Simulation summary

We ran r²SCAN on Ni8CuRhAl10 [I4/mmm] and found that its volume per atom is 12.0 A^3/atom.